Simulation summary

Within r2SCAN meta-GGA, Ba2PtF6 (Cmce) is found to have a b-axis hole effective mass of 5.0 m₀ and a hole effective mass along the c axis of 5.1 m₀.
CsNaOsCl6 (C2) was studied in r²SCAN+rVV10, where its a-axis hole effective mass equals 3.1 m₀.
Within r2SCAN meta-GGA, CaSnF4 (P4/mmm) is found to have a valence-band hole effective mass within the ab plane of 6.2 m₀ and a hole effective mass along the c axis of 1.6 m₀.
CaSbO2I (P21/m) was studied in r2SCAN meta-GGA, where its effective mass of holes in the [10−1] direction equals 0.63 m₀, its b-axis hole effective mass equals 0.99 m₀ and its effective mass of holes in the [101] direction equals 2.0 m₀.
C21H40N8O11 (P1) was studied in r²SCAN+rVV10, where its a-axis hole effective mass equals 26 m₀.
Ca2AsCl (C2/c) was studied in r²SCAN+rVV10, where its hole effective mass at 6° from the c axis equals 0.43 m₀, its b-axis hole effective mass equals 1.4 m₀ and its hole effective mass at 6 degrees from the direction perpendicular to the bc plane equals 2.0 m₀.
ordered Hg0.5Zn0.5Te (Pna21) was studied in r²SCAN+rVV10, where its a-axis hole effective mass equals 0.60 m₀, its b-axis hole effective mass equals 0.62 m₀ and its hole effective mass along the c axis equals 0.98 m₀.
Li3Mn2Cr2O8 (P-1) was studied in r²SCAN+U, where its m* of holes at 22° from the normal to (001) equals 0.90 m₀, its hole effective mass at 2° from the b axis equals 1.9 m₀ and its m_h* at 17° from [10−1] equals 6.5 m₀.